Calculated properties

We ran DFT (r2SCAN) on a neutral hydrogen interstitial defect in ZrCu2Sn [P63/mmc, no. 194] (cell size N_atoms = 32) and found that its largest displacement of a host atom is 0.099 Å.
We ran DFT (r2SCAN) on the neutral bismuth self-interstitial in Cs4Ag2PBi [Amm2, no. 38] (cell size N_atoms = 32) and found that its largest displacement of a host atom is 1.969 Å.
When the neutral palladium self-interstitial in Pd3S4 [Fd-3m, no. 227] (cell size N_atoms = 56) is calculated with DFT (r2SCAN), the largest displacement of a host atom is 0.368 Å.
We ran DFT (r2SCAN) on a neutral C interstitial in Ca2La2Ru [P4/mmm] (30-atom cell) and found that its largest displacement of a host atom is 0.337 Å.
We ran DFT (r2SCAN) on a neutral Ti interstitial in HfTi3Ga2 [Pmc21] (24-atom cell) and found that its largest displacement of a host atom is 1.050 Å.
When a neutral vacant oxygen site (site 1 of 7) in LiCrP2O7 [P21, no. 4] (cell size N_atoms = 44) is calculated with DFT (r2SCAN), the largest displacement of a host atom is 0.278 Å.
When a neutral copper interstitial defect in TiV2MoO10 [P4, no. 75] (cell size N_atoms = 28) is calculated with DFT (r2SCAN), the largest displacement of a host atom is 0.226 Å.
When a neutral vacant silicon site (site 1 of 5) in Ge6Si5C [Pm, no. 6] (cell size N_atoms = 72) is calculated with DFT (r2SCAN), the largest displacement of a host atom is 1.707 Å.
We ran DFT (r2SCAN) on the neutral iridium self-interstitial in Ca2IrPd3Ga4 [P-4m2, no. 115] (cell size N_atoms = 30) and found that its largest displacement of a host atom is 2.382 Å.
We ran DFT (r2SCAN) on a neutral hydrogen interstitial defect in BaScP2O8 [P-3m1, no. 164] (cell size N_atoms = 36) and found that its largest displacement of a host atom is 0.319 Å.
When the neutral strontium self-interstitial in Sr3Ga3Al2 [P21/m, no. 11] (cell size N_atoms = 32) is calculated with DFT (r2SCAN), the largest displacement of a host atom is 0.605 Å.
We ran DFT (r2SCAN) on a neutral oxygen interstitial defect in In4Ga3BP8 [P2, no. 3] (cell size N_atoms = 32) and found that its largest displacement of a host atom is 0.621 Å.